{"compound": "wurtzite ZnS", "space_group": "P63mc", "system": "started as wurtzite", "method": "GGA-PBE", "energy relative to the P63mc (form 1) phase [meV/atom]": 1.50}
{"compound": "3C-SiC", "space_group": "F-43m", "method": "GFN1-xTB (tight binding)", "energy relative to the P63mc (form 1) phase [meV/atom]": -10.71}
{"compound": "hexagonal ZnTe", "space_group": "P6_3mc", "system": "started as wurtzite", "method": "RPBE", "remark": "doubtful: it includes the strain energy of another functional's geometry", "energy relative to the P63mc (form 1) phase [meV/atom]": 3.67}